Computed values

Q: What does r²SCAN give for a (11-20)-oriented surface of Au2AgCuIn (R3m) (film thickness 7.4 Å)?
A: The work function is 4.31 eV.

Q: What does r²SCAN give for a (10-10)-oriented surface of Sc2Pt3Sn (P-3m1) (film thickness 8.0 Å)?
A: The work function is 4.02 eV.

Q: What does r²SCAN give for a (001) film of Fe5Ni6Ge (about 10 Å thick (on the ordered crystal's own axes), with Cr for the outermost Fe)?
A: The work function is 4.35 eV.

Q: What does HLE16 give for a (100)-oriented surface of Cu2Ge3O8 (C2/m) (film thickness 9.6 Å) (remark: not the ground state)?
A: The work function is 7.84 eV.

Q: What does r²SCAN give for a (100)-oriented surface of Fe3Pt2Ni (C2/m) (film thickness 19.2 Å)?
A: The work function is 4.95 eV.

Q: What does HSE give for a (0001)-oriented surface of Sc4Pd2Ag (R-3m) (film thickness 14.8 Å)?
A: The work function is 2.76 eV.

Q: What does r²SCAN give for Sb substituting for S (site 3 of 9) in a sheet of Hf3Zr2S9Te (1 in 18)?
A: The work function is 5.70 eV.

Task: estimate the PBEsol+SOC result for the (100) surface of YFe4As2 (P42/mnm) (3.6 Å film).
Answer: work function 4.41 eV

Task: estimate the r²SCAN result for a (010)-oriented surface of AgCu5 (Cmmm) (film thickness 5.5 Å).
Answer: work function 4.57 eV

Task: estimate the r²SCAN+SOC result for the (110) surface of CaMgYZn (F-43m) (5.2 Å film).
Answer: work function 3.18 eV

Task: estimate the EV93 result for the (101) surface of NbPt3Al2 (P4/mmm) (10.9 Å film).
Answer: work function 3.99 eV

Task: estimate the HSE result for a (11-20)-oriented surface of Nb4AgSnC2 (P-6m2) (film thickness 6.3 Å).
Answer: work function 3.69 eV

Q: What does rMS-RPBEl give for a (100)-oriented surface of V2WCr3 (Cmmm) (film thickness 6.2 Å)?
A: The work function is 4.70 eV.

Task: estimate the HSE result for a (001)-oriented surface of Co2PtNi2 (C2/m) (film thickness 8.1 Å) (remark: doubtful: the run may have ended in a false, metastable or unconverged electronic or spin state).
Answer: work function 3.91 eV

Task: estimate the r²SCAN result for a (11-20)-oriented surface of MgLaNi2P2 (P-3m1) (film thickness 7.9 Å).
Answer: work function 3.63 eV

Task: estimate the HSE06+D3(BJ) result for a sheet of HfTaSe2Te2 (Cm) (layer count 1) (remark: doubtful).
Answer: work function 4.50 eV